When a wurtzite-phase AlN(0001) layer between two tungsten (110) contacts held at the same potential (8 cation planes thick, bcc W strained to fit the film, abrupt single-domain model, polarized from bottom to top, with one N vacancy in the layer of cation plane 7 from the bottom, one per 42 Å², neutral cell, planes counted from the interface that the polarization points away from) is calculated with r²SCAN+rVV10 (remark: not checked against measurements), the out-of-plane polar cation–anion displacement in cation layer 1 is 0.58 Å, the out-of-plane polar cation–anion displacement in cation layer 2 is 0.58 Å, the out-of-plane polar cation–anion displacement in cation layer 3 is 0.58 Å, the out-of-plane polar cation–anion displacement in cation layer 4 is 0.58 Å, the out-of-plane polar cation–anion displacement in cation layer 5 is 0.58 Å and the out-of-plane polar cation–anion displacement in cation layer 6 is 0.58 Å.
When an O atom (bonded to 3 In; 3.37 Å from the defect) at an O vacancy holding one H (charge +1; as H on metal; the missing O was bonded to 4 In; nearest metals In at 2.0 Å, In at 2.4 Å, In at 2.5 Å, In at 2.6 Å and In at 3.4 Å) in In2O3 (amorphous) is calculated with DFT (r2SCAN) (remark: such values missed their lab check; a learned potential made the glass), the C_Q(¹⁷O) is 4.04 MHz and the η (EFG) is 0.34.
When an N atom (bonded to 3 C, and to Co of the surface) of intact adsorbed NEt3 on adsorbate-free Co (0001) facet (coverage 1.19 per nm²) is calculated with PBEsol ΔSCF on r²SCAN+rVV10 geometries (remark: not checked against measurements; the hole is probably overscreened in this small cell), the core-level N 1s binding-energy shift (relative to N bonded to 3 C in gaseous NEt3, after adding the adsorbate-free surface's work function) is 0.49 eV.
We ran LAK on r²SCAN geometries on an O atom (bonded to 2 Ga and 1 Zn; 2.70 Å from the defect) at an O vacancy holding one H (charge -1; as H on metal; the missing O was bonded to 2 Ga and 1 Zn; nearest metals Ga at 1.5 Å, Ga at 1.7 Å, Zn at 2.1 Å, Zn at 3.2 Å and Zn at 3.4 Å) in amorphous 1:1:2 indium-gallium-zinc oxide (remark: such values missed their lab check; a learned potential made the glass; metals trap two of the electrons, and in HSE06 such forms are almost never as stable as charge +1) and found that its C_Q(¹⁷O) is 4.76 MHz.
We ran PBE0-D3(BJ)/SMD//B3LYP-D4 on the oxidation of the Si-Si bond of SiF2-Si by H2O2 with HCl in water, on an edge of a ten-atom silicon cage capped with H as on a (100) face (cluster model) (3 further explicit waters, etchant at 1 mol/L, its parts already together, multistep oxidation) (remark: this method missed its lab check) and found that its complexation free energy at 25 °C (reactant complex minus separated reactants) is 28.8 kJ mol⁻¹, its ΔG(separated reactants → intermediate adduct) at 25 °C is 66.6 kJ mol⁻¹, its Gibbs energy of the second transition state relative to the separated reactants (2 Si-O bonds form, Si-Si breaks, O-O breaks and H transfer, 25 °C) is 71.3 kJ/mol and its ΔG of the product complex vs. separated reactants (25 °C) is -474.4 kJ mol⁻¹.
We ran hybrid DFT (HSE06) on an O vacancy near the interface of amorphous La2O3 on amorphous HfO2 (2.3 Å into the amorphous La2O3 from interface 1, at a site bonded to 4 La) (remark: one site in one model; the glass itself may hold the carrier; this method missed its lab check; includes rebonding) and found that its unrelaxed trap level (0 → -1, initial-state geometry) above the valence band top of amorphous La2O3 is 4.91 eV, its E_rel (q: 0 → -1, after the vertical transition) is 0.84 eV, its unrelaxed trap level (-1 → 0, initial-state geometry) above the valence band top of amorphous La2O3 is 3.38 eV, its E_rel (q: -1 → 0, after the vertical transition) is 0.69 eV and its total mass-weighted displacement, 0/-1 is 9.6 amu^½ Å.
When a Hf atom (bonded to 4 N, and to O and F of the surface) of intact adsorbed Hf(NMe2)4 on fluorine-terminated m-HfO2(001) with a bridging F density of 7.6 nm⁻² (coverage 0.95 per nm²) is calculated with r²SCAN ΔSCF on r²SCAN+rVV10 geometries (remark: its lab check passed, but had no case like this; one of several forms of this termination; the surface is metastable, as it has a lower form; less sure for a transition metal in a compound), the EB(Hf 4f7/2) − EB(substrate Hf 4f7/2) is -0.98 eV, the initial-state component of the Hf 4f7/2 binding energy shift with respect to the substrate line is -1.01 eV and the final-state contribution to the Hf 4f7/2 core-level shift relative to the substrate peak is 0.03 eV.
We ran RPBE + defect scattering theory on N at a vacancy of Cu near Cu on Al's site in CuAl [C2/m, monoclinic] (replacing one 4i Al atom whose nearest neighbor is Cu at 2.50 Å, cell with β = 125°) (remark: not checked against measurements) and found that its Δρ0,avg/c in the dilute limit is 24.7 μΩ cm per at.%.
We ran r²SCAN+rVV10 with HSE06 band edges on Rh on Zn's site in MgZnSe2 [P-4m2] (an ordered alloy) (remark: such peaks were too low in GaN) and found that its PL peak position for radiative electron capture by the +1 charge state is 1.82 eV.
When a surface O atom (bonded to 2 La, and to Zr of the adsorbate; 0.2 Å below the adsorbate-free surface's top heavy atom; one of 2 alike) beside the adsorbed product of the step O-H* + O-Zr(NEtMe)3* → (O)2Zr(NEtMe)2* + HNEtMe (earlier: Zr(NEtMe)4 binds at O-H and loses NEtMe as HNEtMe) on hydroxylated (0001) slab of hexagonal La2O3 (OH coverage: 10.0 nm⁻²) (coverage 0.83 per nm²) is calculated with r²SCAN ΔSCF on r²SCAN+rVV10 geometries (remark: its lab check passed, but had no case like this; one of several forms of this termination; the surface is metastable, as it has a lower form; the substrate's O line converged slowly; the product may have lower forms; a little less sure, as it converged slowly), the EB(O 1s) − EB(substrate O 1s) is 0.35 eV and the final-state contribution to the O 1s core-level shift relative to the substrate peak is 0.21 eV.
When a Mo atom (bonded to O and 4 Cl, and to O of the surface) of intact adsorbed MoOCl4 on Ir(111) with one fcc-bound O atom per four top-layer Ir atoms (2×2 periodicity) (coverage 0.98 per nm²) is calculated with r²SCAN on r²SCAN+rVV10 geometries (remark: at best metastable, as a reacted form is lower), the net Bader charge of the molybdenum atom in the ground state is 2.15 e, the Mo Bader charge (core-hole state, incl. hole charge) is 1.70 e and the ΔN_Bader of the adsorbate (core-hole state minus ground state, overestimates charge transfer) is 1.15.
When the gas-phase oxidative addition Pt(CH3)2(cod) + HBr → PtH(CH3)2(cod)Br (cod: 1,5-cyclooctadiene) is calculated with ωB97X-D3(BJ) (remark: the path may end in a higher isomer of the product), the partial charge on the product's platinum atom (Hirshfeld scheme) is 0.46 e.
We ran RPBE on rescaled r²SCAN geometries on interstitial B in NbC [Fm-3m] (most stable site, B next to 3 C and 1 Nb, B taken from B2H6 with release of H2) (remark: not checked against measurements; the defect's cell may have distorted, which slightly raises its energy) and found that its E_sol (no ZPE) is 3.24 eV and its solution energy including r2SCAN zero-point energy is 2.94 eV.
We ran DFT-LDA on ZrO2 (orthorhombic, Pca21, polar) with 6.25% of the anions replaced by Se (stress-free, Zr32O60Se4 cell, uniform polarization reversal through the tetragonal structure) (remark: not checked against measurements; the tetragonal structure is no minimum here, so the path may pass by others) and found that its energy of the switched state referenced to the as-built state, dopants staying on the same sites is -0.1 meV per formula unit and its spontaneous polarization Ps (half the switched charge along c) is 64.1 μC/cm².
We ran TASK on r²SCAN geometries on P63mc GaN containing 2.7×10²¹ cm⁻³ of F_N substitutional defects (6.25% of N sites) (periodic array of neutral dopants, at the undoped r2SCAN lattice, site symmetry m, no spin-orbit coupling) (remark: not checked against measurements; another form is close in energy, and other methods may prefer it; one dopant per cell can't show mixed charge states) and found that its number of itinerant carriers in the host bands per dopant is 0.00.
We ran r²SCAN+rVV10 on the reaction 1/2 S2(g) → S(surface) on initially bare 4H-SiC(11-20), after adsorbing 3.7 S per nm² (1.07 nm² cell) (remark: this method missed its lab check on metals) and found that its coverage-averaged reaction energy, 0 → this coverage is -2.35 eV and its mean ΔE_rxn from 0.9 nm⁻² up to this coverage is -2.44 eV.
We ran DD-r²SCAN on a pair made of a Mg-on-Hf substitution and a Ta-on-Hf substitution in ordered Hf0.5Zr0.5O2 [Pc, monoclinic] (an ordered alloy, in its lowest form at each charge) (remark: the supercell may bias an open shell's anisotropy; not checked against measurements) and found that its strain derivative of the formation energy in charge state 0 under tensile biaxial strain in the (001) plane is 81 meV/% and its strain coefficient of the formation energy for uniaxial stress along [100], tension positive, charge state q = 0 is 15 meV/%.
We ran r²SCAN+rVV10 on Sn/Cu(110) (single adatom) and found that its d_min(adatom–Cu) at the saddle point of the lowest-energy hopping path is 2.47 Å, its zTS − z_top(clean) for the lowest-barrier hop is 1.44 Å, its q_Bader(TS), lowest-barrier hop is 0.27 e and its size of the adatom's Hirshfeld spin moment at the activated state of the easiest hop is 0.00 Bohr magnetons.
When a Mo atom (in C5MoO5; bonded to 4 C and O, and to 2 Pt of the surface) of reacted Mo(CO)6 (split into C5MoO5 (on Pt) and CO (on Pt)) on bare Pt(111) (coverage 0.94 per nm²) is calculated with r²SCAN on r²SCAN+rVV10 geometries (remark: other products may be lower), the net Bader charge of the molybdenum atom in the ground state is 1.46 e, the Mo Bader charge (core-hole state, incl. hole charge) is 1.06 e and the ΔN_Bader of the adsorbate (core-hole state minus ground state, overestimates charge transfer) is 1.06.
When the reaction AsH3(g) + CH3* → AsH2* + CH4(g) (exchange with a surface group; the molecule's H atom bonds to the surface group's C atom, and the rest of the molecule stays on the surface) at a surface Ga atom on GaAs (110) surface, otherwise clean (a neighbouring As bears H, 1.35 nm² cell) is calculated with rev-vdW-DF2//r²SCAN+rVV10 (remark: not checked against measurements), the reaction energy after desorption of the gaseous product, relative to the separated reactants is -0.90 eV, the energy of the adsorbed products relative to the separated reactants, before desorption is -1.07 eV and the energy cost of desorbing the gaseous product from the surface is 0.17 eV.
We ran optB88-vdW//rev-vdW-DF2 on the Rh(100) surface reaction Rh(cod)* + O* → Rh(cyclo[CCH2CH2CHCHCH2CH2CH])* + OH* (cod: 1,5-cyclooctadiene) (remark: this method puts whole depositions too far uphill) and found that its reaction energy with each species adsorbed separately is -0.06 eV.
We ran DFT (r2SCAN) on SnO2 (P42/mnm) doped on the O site at an atomic ratio I/(I + O) = 1.04% (5.7×10²⁰ cm⁻³) (periodic array of neutral dopants, at the undoped r2SCAN lattice, site symmetry m, no spin-orbit coupling) (remark: the same calculation in HSE06 missed its lab check; another form is close in energy, and other methods may prefer it) and found that its ΔEBM (pristine host, rigid-band model, equal electron density) is 1.027 eV, its Drude effective mass of the dopant-free host with as many conduction electrons, modelled with rigid bands is 0.344 m₀ and its unscreened free-carrier plasma energy from rigid filling of the undoped host's conduction bands to the same electron concentration is 1.52 eV.
We ran HSE06 on r²SCAN geometries on an O atom (bonded to 2 In, 1 Ga and 1 Zn; 2.58 Å from the defect) at an O vacancy holding one H (charge -1; as H on metal; the missing O was bonded to 1 In, 2 Ga and 1 Zn; nearest metals Ga at 1.8 Å, In at 1.9 Å, Ga at 2.3 Å, Zn at 2.3 Å and Ga at 3.5 Å) in amorphous 3:2:1 indium-gallium-zinc oxide (remark: such values missed their lab check; a learned potential made the glass; metals trap two of the electrons, and in HSE06 such forms are almost never as stable as charge +1) and found that its C_Q(¹⁷O) is -2.13 MHz.
When an In atom (with a share of the trapped electrons; neighbours O at 2.09, 2.11, 2.16 and 2.19 Å; nearest metal Zn at 2.98 Å; 2.12 Å from the defect) at an O vacancy (charge 0; the missing O was bonded to 3 In and 1 Zn; nearest metals In at 2.1 Å, Zn at 2.1 Å, In at 2.1 Å, In at 2.4 Å and In at 3.8 Å) in amorphous In-Zn oxide (In:Zn = 5:1) is calculated with r²SCAN ΔSCF (remark: not checked against measurements; a learned potential made the glass; it may ionize in a larger cell), the XPS chemical shift ΔEb of the In 3d level relative to its mean in the defect-free film is -0.35 eV.